Computed values

With optB88-vdW//r2SCAN+rVV10, we obtain for tricarbonyl(trimethylenemethane)ruthenium adsorbed on a full inhibitor layer of HCOOH (bound by HCOOH + OH* → CHO2* + H2O; 4.1 per nm²), less one molecule per cell, on a-SiO₂ with a surface OH coverage of 4.1 per nm² (1.45 nm² periodic slab model) (remark: not checked against measurements; one patch of a glass that a learned potential made; the slab has a lower form) a molecular adsorption energy, E(surface + molecule) − E(surface) − E(molecule) of -0.74 eV.